Calculated properties

| Formula | Symmetry | System | Method | Remark | Result |
|---|---|---|---|---|---|
| amorphous Al2O3 with 7.2 OH per nm² | - | H2O adsorbed on a full inhibitor layer of aniline (bound by aniline + OH* → C6H6N* + H2O; 4.5 per nm²), 1.11 nm² cell | ωB97M-V//r2SCAN+rVV10 | r2SCAN+rVV10 missed its lab check on layers' densities and losses; one patch of a glass that a learned potential made; the slab has a lower form | molecular adsorption energy (negative if bound) -0.89 eV |
| Pca21-HfO₂ 90° domain wall (head-to-tail, (101) plane) | - | a twin that exchanges a and c, by the operation (c,b,a) | LDA on r2SCAN+rVV10 geometries | not checked against measurements | wall energy 414.6 mJ/m²; barrier for the whole wall to move one step (with oxygen staying in its cation tetrahedron) 201.8 mJ/m² |
| two-dimensional GeSe monolayer with the SnS-type lattice | - | at -4% biaxial strain, in a form with the cell's two metals shifted opposite ways, on the polar form's lattice | r²SCAN | not checked against measurements; the gap closes away from the polar form, so it's sensitive to the k-mesh | energy relative to the polar form 236.95 meV per 4-atom cell |
| TiN(001)–amorphous HfO₂–TiN(001) junction with O added at an areal density of 5.2 nm⁻² | - | O atom (bonded to 2 Hf at 1.96 to 1.97 Å with an angle of 132°; 0.8 Å from the defect's centre; 2.8 Å into the amorphous HfO2 from the electrode's outer plane) at an O vacancy (2.1 Å into the amorphous HfO2 from the electrode's outer plane) in a stack | PBEsol ΔSCF on r2SCAN geometries | atoms' shifts narrowly missed their lab check; one small model of the interface; the stack has a lower, rebuilt form; includes a wider rearrangement of the stack; atoms move off their sites; the oxide's binding energies are probably too high | core-level O 1s binding energy (from the Fermi level, calibrated to one measured line) 529.82 eV |
| bare Cu(111) | - | reaction Ru(EtCp)2 → C14H17Ru* + H* (by C-H scission; Ru(EtCp)2 = bis(ethylcyclopentadienyl)ruthenium), 0.88 nm² cell, gas at 10 Pa | transition-state theory on optB88-vdW//r2SCAN+rVV10 | r2SCAN+rVV10 missed its lab check on sticking probabilities; assumes that the H is carried off; crowded by its periodic images; with estimated vibrations | log10 of the net rate per site in s⁻¹, ignoring competing reactions (150 °C) -1.5; log10 of the net rate per site in s⁻¹, ignoring competing reactions (250 °C) -0.8; log10 of the net rate per site in s⁻¹, ignoring competing reactions (350 °C) -0.7; log10 of the net rate per site in s⁻¹, ignoring competing reactions (450 °C) -0.6 |
| free-standing (101) slab of polar orthorhombic (Pca21) ZrO₂ with 8 cation layers | - | polar axis along c, 3 O per surface replaced by 2 F each, per 37 Å² cell | PBEsol on r2SCAN+rVV10 geometries | not checked against measurements; includes the effect of the field from its faces' net charge; it may have no barrier to the lower form; only metastable | excess energy per surface area (mean of both faces, relative to the crystal and free HF and H2O at 0 K) -0.711 J/m²; energy relative to the bulk monoclinic (P21/c) phase and free HF and H2O at 0 K -153.5 meV per cation; energy change from the bare film (per O replaced by 2 F, taking up HF and giving off H2O, negative if favorable) -1.925 eV |
| Al–Cl bond cleavage (Al(CH₃CH(CH₂)CH₃)2Cl* → Al(CH₃CH(CH₂)CH₃)2* + Cl*) on the Al/Ir termination of IrAl(110) | - | - | RPBE//rev-vdW-DF2 | the saddle has no imaginary mode on a rigid slab; the saddle is mainly another motion than the bond's breaking | energy of the transition state relative to the gas-phase reactant -0.05 eV |
| amorphous In-Zn oxide (In:Zn = 1:2) | - | O atom (bonded to 2 In and 2 Zn; 3.02 Å from the defect) at interstitial H (charge -1; as a hydroxyl; nearest metals Zn at 2.4 Å, Zn at 2.5 Å, In at 2.6 Å, In at 2.6 Å and In at 2.8 Å) | r²SCAN | such values missed their lab check; a learned potential made the glass; it may ionize in a larger cell; metals trap two of the electrons, and in HSE06 such forms are almost never as stable as charge +1; includes a lasting rearrangement of the glass | quadrupole coupling C_Q of ¹⁷O 6.51 MHz; field-gradient asymmetry η 0.13 |
| RuO₄ on clean anatase TiO₂(101) | - | coverage 0.86 × 10¹⁴ cm⁻², molecular state | RPA+rSE@PBEsol//r2SCAN+rVV10 | not checked against measurements | adsorption energy (negative if bound) -0.94 eV |
| complex of an O vacancy with extra H and F near the SiO₂/InGaZnO₄ interface (both amorphous, model 2) | - | in the amorphous SiO₂, 0.4 Å away from interface 1 | HSE | one site in one model; includes a wider rearrangement of the stack; not checked against measurements | binding energy (positive if bound) relative to a free H atom and a free F atom (charge 0 before and after) 7.07 eV |
| O-site N dopant in amorphous InGaZnO (In/Ga/Zn = 1/1/2) | - | 4-site mean, cations around the defect anion: 2 Ga and 1 Zn, E_C − E_F = 0, ref. ½N₂ and ½O₂ | HSE | a learned potential made the glass; not checked against measurements, and a related check on crystals missed; a single hole may be bound too weakly | formation energy (charge 0) 4.45 eV |
| gas-phase reaction InMe2Cl + H2O → InMeCl(OH) + CH4 | - | - | ωB97M(2)//PBE0-D3(BJ) | not checked against measurements; the barrier from the reactants' complex may be much higher | activation enthalpy at 298 K (one step, from separated reactants) 59.7 kJ/mol |
| adsorbed SiF on the (111) surface of molybdenum | - | 1.2 nm² of surface per periodic cell | optB88-vdW//rev-vdW-DF2 | a forced packing, past saturation | mean formation energy per adsorbate (13.3 per nm², against HF(g), SiH4(g) and H2(g)) -2.07 eV |
| the reaction Mo(CH3NCH2)(N(CH3)2)* → Mo(N(CH3)2)* + CH3NCH2* on Mo/N-terminated β-Mo2N(001) | - | - | optB88-vdW//rev-vdW-DF2 | the same calculation in rev-vdW-DF2 missed its lab check; the saddle has no imaginary mode on a rigid slab | activation barrier from the adsorbed reactant 1.30 eV |
| self-trapped holes (a peroxide at charge +2) in amorphous In-Ga oxide (In:Ga = 3:1) | - | on atoms within a few Å of an O site at the top of the valence band, originally bonded to In at 2.02 Å, In at 2.05 Å, In at 2.10 Å, Fermi level at the conduction band minimum, against the perfect film | r²SCAN | a learned potential made the glass; not checked against measurements, and a related check on crystals missed; one site in one model | formation energy (charge +2) 2.49 eV |
| CoB | Pnma, No. 62 | r2SCAN-optimized geometry with lattice parameters b < c < a | PBEsol + Boltzmann transport with a constant mean free path | not checked against measurements; it has a gap, or nearly one, in some functional, so may be no metal | transverse orbital magnetoresistance Δρ/ρ (averaged over three axes, with field times mean free path at 100 T nm) 1.9 %; transverse orbital magnetoresistance Δρ/ρ (averaged over three axes, with field times mean free path at 1000 T nm) 100 %; longitudinal orbital magnetoresistance Δρ/ρ (averaged over three axes, with field times mean free path at 100 T nm) 0.50 %; longitudinal orbital magnetoresistance Δρ/ρ (averaged over three axes, with field times mean free path at 1000 T nm) 13 % |
| rutile TiO2 with 2 Ga for Ti and 2 Ta for Ti in 8 formula units | - | lowest arrangement found, stress-free, space group Cm, the ideal rutile cell's axes a ≤ b | PBEsol on r2SCAN+rVV10 geometries | not checked against measurements | mean Born effective charge of Ga along a 4.02 e; mean Born effective charge of Ga along b 4.02 e; mean Born effective charge of Ga along c 4.06 e; mean Born effective charge of O along a -2.80 e; mean Born effective charge of O along b -2.80 e; mean Born effective charge of O along c -3.18 e |
| amorphous SiO₂ bearing 4.1 OH per nm², with adsorbed SiH₂ | - | coverage 0.69 per nm², reacted: its Si on 1 O and 1 Si, inserted into a surface bond, and in the surface 1 Si-O bond opened | RPBE-D3//r2SCAN+rVV10 | the same calculation in r2SCAN+rVV10 missed its lab check; one small patch, and a learned potential made the glass; the surface is metastable, as it has a lower form; other products may be lower | reactive adsorption energy from the gas (negative if exothermic) -2.92 eV |
| fluorinated β-Ga₂O₃(010) with 11.6 F/nm² | - | ligand transfer F* + SiCl4 → Cl* + SiFCl3, which hands Cl to a top Ga atom (originally bonded to 3 F and 2 O), simulation cell with a 1.37 nm² cross-section parallel to the surface | RPBE//r2SCAN+rVV10 | r2SCAN+rVV10 missed its lab check on barriers; includes a rearrangement after desorption; the surface is metastable, as it has a lower form | overall barrier (largest rise from any state to a later one, desorption included) 1.08 eV |
| gaseous WF6(NHMe2) | - | name: (dimethylamine)hexafluorotungsten | ωB97X-D3(BJ) | - | Hirshfeld charge on the W atom 0.91 e; least positive Hirshfeld charge on one F atom -0.20 e; most positive Hirshfeld charge on one F atom -0.19 e; Hirshfeld charge on the dimethylamine ligand 0.28 e |
| silicon (001) (clean, 2x1 reconstruction) | - | band of the antisymmetric Ge-H stretch of GeH2 bonded to Ge (one mode per cell) at the reacting site after the step Ge2H6(g) → Ge2H5* + H* (at neighbouring atoms of two dimers in one row (bare Si and bare Si)), cell covering 2.4 square nanometres | rev-vdW-DF2 | the product may have lower forms | harmonic wavenumber 2088 cm-1 |
| calcium–zinc neutral-atom pair in isolation | - | lowest-energy state found, with respect to the isolated atoms | scalar-relativistic LDA | not checked against measurements | interaction energy (3 Å apart) -0.183 eV; interaction energy (3.25 Å apart) -0.249 eV |
| low-density amorphous InGaZnO₄ (5.53 g/cm³) | - | O atom (bonded to 1 In, 1 Ga and 1 Zn at 1.82 to 2.14 Å), defect-free quenched configuration #6 | r²SCAN | such values missed their lab check; a learned potential made the glass; the sign means little, as η is near 1 | quadrupole coupling C_Q of ¹⁷O 4.72 MHz; field-gradient asymmetry η 0.94 |
| a-Si₃N₄ surface bearing 4.3 NH₂ groups and 4.3 NH groups per nm² | - | reaction [C2H3O2]* + Ru(EtCp)(NC4H4) → EtCp* + [C2H3O2]Ru(NC4H4) (Ru(EtCp)(NC4H4) = (ethylcyclopentadienyl)(pyrrolyl)ruthenium) at a full inhibitor layer of acetic acid (bound by AcOH + NH2* → C2H3O2* + NH3; 4.3 per nm²), less one molecule per cell,, cell footprint 1.16 nm², gas pressure set to 10 Pa | transition-state theory on ωB97M-V//r2SCAN+rVV10 | not checked against measurements; from a constrained structure, not a true saddle; its edge-sharing tetrahedra may be unusually reactive; one patch of a glass that a learned potential made; the final products' energy is unknown; the slab has a lower form; with estimated vibrations | log10 of the net rate per site in s⁻¹, ignoring competing reactions (150 °C) -52.2; log10 of the net rate per site in s⁻¹, ignoring competing reactions (250 °C) -42.5; log10 of the net rate per site in s⁻¹, ignoring competing reactions (350 °C) -36.0 |
| Ta₄N₃ | I4/mmm, No. 139 | Al impurity, ordered alloy, X-rich limits defined by the elements or vacancy instability, phase diagram restricted to this compound and its elements | PBEsol on r2SCAN geometries | not checked against measurements | equilibrium activation energy of diffusion as an interstitial, from its most stable site (Ta-rich) 8.29 eV; equilibrium activation energy of diffusion as an interstitial, from its most stable site (N-rich) 9.29 eV |
| hcp Ru(0001) / Pd3Si-terminated Fe2P-type Pd2Si(0001) junction | - | stack given from the bottom upwards, 16:3 matched surface cells, coherency strain up to 1.8%, azimuthal misorientation 21° between successive crystals' close-packed rows | RPBE | the same calculation in r2SCAN missed its lab check; an idealized interface | work of adhesion (between the lower Ru and the upper Pd2Si) 2.58 J/m² |
| Au₃Lu | Pmmn, No. 59 | r2SCAN cell and atomic positions, with b > c > a | r²SCAN | - | product ρλ of resistivity and mean free path (constant mean free path, along a) 13.6 ×10⁻¹⁶ Ω m²; product ρλ of resistivity and mean free path (constant mean free path, along b) 12.4 ×10⁻¹⁶ Ω m²; product ρλ of resistivity and mean free path (constant mean free path, along c) 18.2 ×10⁻¹⁶ Ω m²; product ρλ of resistivity and mean free path (constant mean free path, from the conductivity's mean over directions) 14.4 ×10⁻¹⁶ Ω m² |
| gas-phase ion-pair formation e⁻ + Mo(allyl)(CO) → Mo(CO)⁺ + allyl⁻ + e⁻ | - | - | CCSD(T)//ωB97X-D3(BJ) | not checked against measurements; some of this molecule's thresholds have a large triples correction; a ground state's spin is unsure | thermochemical threshold energy at 0 K 8.94 eV |
| NbSi₂(10-12)-Si surface carrying an atomic Nb adlayer | - | 1.53 nm² of surface per periodic cell | optB88-vdW//rev-vdW-DF2 | not checked against measurements; the surface itself rearranges; lies above a mixture of thinner and denser layers in rev-vdW-DF2; may be far too high, as forms that rebuild the surface were set aside | mean formation energy per adsorbate (3.9 per nm², against Nb(s)) 0.25 eV; mean formation energy per adsorbate (9.1 per nm², against Nb(s)) 0.30 eV; mean formation energy per adsorbate (10.4 per nm², against Nb(s)) 0.33 eV; mean formation energy per adsorbate (14.3 per nm², against Nb(s)) 0.30 eV |
| bare W(110) surface | - | reaction MoO2Cl2 → MoOCl2* + O* at a full inhibitor layer of butanal (bound by butanal → C4H7O* + ½ H2; 4.0 per nm²), cell footprint 1.48 nm², gas pressure set to 10 Pa | transition-state theory on rev-vdW-DF2//r2SCAN+rVV10 | not checked against measurements; the inhibitors move aside, over an unknown barrier; with estimated vibrations | log10 of the reverse rate constant in s⁻¹ (400 °C) 9.4; log10 of the forward rate per site in s⁻¹, ignoring the reverse reaction (400 °C) 4.2 |
| initially bare MgO(100), after adsorbing 2.8 HBr per nm² | - | 1.41 nm² cell | HSE06//r2SCAN+rVV10 | a rebuilt layer, which a real surface needn't reach | shift of the vacuum level from the unmodified surface (against the potential deep in the slab) 1.99 eV |
| H/Si(110) surface, H-covered everywhere but the reaction site | - | reaction SiCl2(g) → SiCl2* (addition to dangling bonds; the Si atom bridges the two sites) at two bonded surface atoms (bare Ge and bare Ge), cell cross-section 1.25 nm² parallel to the surface | rev-vdW-DF2//r2SCAN+rVV10 | not checked against measurements | reaction energy (from the separated reactants to the product) -1.43 eV |